Computed values

aluminium arsenide (AlAs) (F-43m), lattice Al atom given an initial recoil energy, primary knock-on atom with 4 bonds to arsenic, 0 K simulation cell of 144 atoms, launched roughly 3° off [-1-1-1] and 68° from head-on toward a bonded neighbor, launch line passing 2.1 Å from the arsenic atom 4.2 Å ahead by r2SCAN molecular dynamics -> peak displacement of the struck atom (6.91 eV recoil) 3.09 Å, peak displacement of the struck atom (8.29 eV recoil) 3.91 Å, peak displacement of the struck atom (9.09 eV recoil) 5.14 Å, peak displacement of the struck atom (9.95 eV recoil) 5.28 Å
indium gallium zinc oxide (InGaZnO<sub>4</sub>), lattice O atom given an initial recoil energy, layered, Ga/Zn ordering, b < a < c, PKA with 2 Ga and 2 Zn nearest neighbours, 182 atoms at 0 K, fired in the [0.39 -1 -0.17] direction, 62° from the closest bond, track passing 0.5 Å from the O atom 4.2 Å ahead by r2SCAN molecular dynamics -> peak displacement of the struck atom (11.9 eV recoil) 2.46 Å, peak displacement of the struck atom (13.1 eV recoil) 2.68 Å
aluminium antimonide (AlSb) (F-43m), lattice Sb atom given an initial recoil energy, PKA bonded to 4 Al, 144-atom supercell, 0 K, recoil along [-0.08 -1 -0.75], 33° from the direction to a bonded neighbor, impact parameter 0.7 Å relative to the Sb atom 4.3 Å ahead by r2SCAN molecular dynamics -> peak displacement of the struck atom (20.6 eV recoil) 3.22 Å, peak displacement of the struck atom (22.6 eV recoil) 3.33 Å, peak displacement of the struck atom (24.8 eV recoil) 4.75 Å